First-principles data

chalcopyrite InAlAs2 [I-42d], donors: 5, acceptors: 5, bias: 0.3 by HSE06 with spin-orbit coupling, on the junction's k-mesh => calculated SOC-included band gap of the junction's host crystal 1.47 eV
ZnAlSbSe [Pmn21], donors: 5, acceptors: 5, bias: 0.3 by HSE06 with spin-orbit coupling, on the junction's k-mesh => calculated SOC-included band gap of the junction's host crystal 1.57 eV
ordered In$_{0.25}$Ga$_{0.5}$Al$_{0.25}$As [I-42m], donors: 5, acceptors: 5, bias: 0.3 by HSE06 with spin-orbit coupling, on the junction's k-mesh => calculated SOC-included band gap of the junction's host crystal 1.20 eV